First-principles data

PdSi7O16 (space group P1, no. 1), two widely spaced dopants by HSEsol (remark: doubtful: it includes the strain energy of another functional's geometry) => energy of the pair relative to the two isolated defects -0.281 eV
Cu5Si10Ge2P13 (space group Cm, no. 8), two widely spaced dopants by hybrid DFT (HSE06) (remark: doubtful: it includes the strain energy of another functional's geometry) => energy of the pair relative to the two isolated defects -0.508 eV
Sc7MoN8 (space group P4/mmm, no. 123), two widely spaced dopants by DFT (r2SCAN) (remark: doubtful) => energy of the pair relative to the two isolated defects -0.210 eV
CaNb11Au4 (space group C2), middle pair by r²SCAN+SOC (remark: doubtful: it includes the strain energy of another functional's geometry) => energy of the pair relative to the two isolated defects -0.114 eV
Ga9Al6P3As10Te2 (space group P1, no. 1), two widely spaced dopants by hybrid DFT (HSE06) (remark: doubtful: it includes the strain energy of another functional's geometry) => energy of the pair relative to the two isolated defects -0.014 eV
Ti8Nb2C7N (space group Pm, no. 6), middle dopant pair by MACE-MPA-0 (machine-learned potential) => energy of the pair relative to the two isolated defects -0.004 eV
Mg5PbNb2Ir8 (space group Fmm2, no. 42), close dopant pair by r²SCAN+SOC (remark: doubtful: it includes the strain energy of another functional's geometry) => energy of the pair relative to the two isolated defects 0.783 eV
FeIr3Ag2Rh10 (space group P4mm), middle pair by BEEF-vdW (remark: doubtful: it includes the strain energy of another functional's geometry) => energy of the pair relative to the two isolated defects 0.352 eV